## CuLuSb2 (P4/nmm)
hybrid DFT (HSE06) results
D(E) averaged from about 0.2 eV below to about 0.2 eV above EF: 0.273 states/eV per atom

## TaGeSe2 (P63/mmc)
hybrid DFT (HSE06) results
D(E) averaged from about 0.2 eV below to about 0.2 eV above EF: 0.395 states/eV per atom
modulus of rigidity (Hill average): 35.37 GPa
aggregate Young's modulus Y (VRH): 91.26 GPa
stiffness matrix element C11: 148.5 GPa
stiffness matrix element C12: 38.10 GPa
stiffness matrix element C13: 22.23 GPa

## CuTlTe2 (I-42d), +3.38% shear strain between [100] and [001]
TM results
D(E) averaged from about 0.2 eV below to about 0.2 eV above EF: 0.109 states/eV per atom

## Al2In6O (Fm-3m)
DFT (PBEsol) results
D(E) averaged from about 0.2 eV below to about 0.2 eV above EF: 0.470 states/eV per atom

## Al4Cu2AgIr (P3m1)
HSEsol results
D(E) averaged from about 0.2 eV below to about 0.2 eV above EF: 0.182 states/eV per atom

## Ni2Ta (Cmmm)
v2-sregTM results
D(E) averaged from about 0.2 eV below to about 0.2 eV above EF: 1.190 states/eV per atom

## Fe3B2 (P4/mbm), at 6 GPa
DFT (PBEsol) results
D(E) averaged from about 0.2 eV below to about 0.2 eV above EF: 0.824 states/eV per atom
spin polarization around the Fermi energy: -26.37 %
highest spin magnetic moment among all atomic sites: 1.745 Bohr magnetons
MAE (positive for easy axis): -0.016 meV atom⁻¹
MCA energy density (+ easy axis, − easy plane): -0.315 MJ/m³
orbital moment m_orb of the most strongly magnetic element: 0.034 Bohr magnetons

## FeSr2BaO5 (Immm), ferromagnetic
SCAN+rVV10 results
D(E) averaged from about 0.2 eV below to about 0.2 eV above EF: 0.264 states/eV per atom
spin polarization around the Fermi energy: -82.70 %

## Cr2VTa5 (I4/mmm), +4.5% biaxial strain in (110), no Poisson relaxation
r2SCAN+rVV10+SOC results
remark: doubtful: the average over energy may be far from the value at the Fermi level itself, and can even change the other way
D(E) averaged from about 0.2 eV below to about 0.2 eV above EF: 1.338 states/eV per atom

## IrYGe2 (Cmcm), at 9 GPa
hybrid DFT (HSE06) results
D(E) averaged from about 0.2 eV below to about 0.2 eV above EF: 0.334 states/eV per atom

## Al6MoNb (P4/mmm)
r2SCAN+rVV10 results
D(E) averaged from about 0.2 eV below to about 0.2 eV above EF: 0.414 states/eV per atom

## In2Cu2NiAuTi2 (P-4m2), in the Zr2AuNiCu2In2 lattice
AM05 results
D(E) averaged from about 0.2 eV below to about 0.2 eV above EF: 0.374 states/eV per atom

## In3Ti2Hf3 (Immm)
r2SCAN+SOC results
D(E) averaged from about 0.2 eV below to about 0.2 eV above EF: 0.742 states/eV per atom

## La2NiCd4Ge2 (I4/mmm), on the lattice of La2NiAl4Ge2
vdW-DF2 results
D(E) averaged from about 0.2 eV below to about 0.2 eV above EF: 0.449 states/eV per atom

## Sc5Ru4Ga (P4/mmm)
vdW-DF2 results
remark: doubtful
D(E) averaged from about 0.2 eV below to about 0.2 eV above EF: 0.658 states/eV per atom

## ZnInF6 (R-3), -1.2% uniaxial strain along [0001]
DFT (LDA) results
D(E) averaged from about 0.2 eV below to about 0.2 eV above EF: 1.313 states/eV per atom

## In4AlPBi4 (Imm2)
SCAN+rVV10 results
D(E) averaged from about 0.2 eV below to about 0.2 eV above EF: 0.078 states/eV per atom

## SrGe2P2 (R-3m)
DFT (r2SCAN) results
D(E) averaged from about 0.2 eV below to about 0.2 eV above EF: 0.045 states/eV per atom

## Ni3Ir5 (I-4m2), under biaxial strain of -1.6% in the (001) plane
hybrid DFT (HSE06) results
D(E) averaged from about 0.2 eV below to about 0.2 eV above EF: 0.914 states/eV per atom
elastic strain energy: 10.15 meV atom⁻¹
average in-plane stress (σxx + σyy)/2 (tensile > 0): -8.425 GPa

## RuZn4Cd2 (I4/mmm)
PBEsol+SOC results
D(E) averaged from about 0.2 eV below to about 0.2 eV above EF: 0.418 states/eV per atom

## Co7Al (Fm-3m), +2.25% biaxial strain in the (001) plane
AM05 results
D(E) averaged from about 0.2 eV below to about 0.2 eV above EF: 1.462 states/eV per atom
spin polarization around the Fermi energy: -54.03 %
highest spin magnetic moment among all atomic sites: 1.405 Bohr magnetons
elastic strain energy: 7.318 meV atom⁻¹
average in-plane stress (σxx + σyy)/2 (tensile > 0): 4.369 GPa

## Al2Cd2MgCa (P-3m1), in the CaMgZn2Al2 lattice
TM results
D(E) averaged from about 0.2 eV below to about 0.2 eV above EF: 0.346 states/eV per atom

## PdCo4Mn (P2/m)
DFT (r2SCAN) results
D(E) averaged from about 0.2 eV below to about 0.2 eV above EF: 0.644 states/eV per atom
spin polarization around the Fermi energy: -56.00 %
highest spin magnetic moment among all atomic sites: 3.741 Bohr magnetons

## Ni2Pd (P-3m1), under biaxial strain of +1.5% in the (0001) plane
WC results
D(E) averaged from about 0.2 eV below to about 0.2 eV above EF: 1.641 states/eV per atom
⟨vF⟩: 2.554 10⁵ m/s
spin polarization around the Fermi energy: -77.26 %
highest spin magnetic moment among all atomic sites: 0.774 Bohr magnetons